IrBiSb (P2_1/c); r2SCAN; cell volume per atom 23.7 Å³ per atom
Pd2SnRuTe6 (P2/m); r²SCAN+rVV10; cell volume per atom 24.9 Å³ per atom